First-principles data

Calculations on NbMoCu3Al3 (space group Pmm2) (-2.4% axial strain in the [001] direction) with DFT-LDA yield a DOS near EF (about ±0.2 eV) of 0.587 states/eV per atom.
With r2SCAN meta-GGA, we obtain for Ag2LaSbTe3S (space group Pm) (at the lattice parameters of Na2LaSbTe3S) an average distance from each atom to its closest neighbor of 2.762 Å and a first-shell ⟨d⟩ at the Ag site of 3.094 Å.
With DFT (PBEsol), we obtain for Ba2Ca2ZnCd (space group Amm2) a V/N of 38 Å³ per atom.
With DFT (PBEsol), we obtain for V2PdCuS4 (space group P312) a formation enthalpy of -0.8 eV/atom.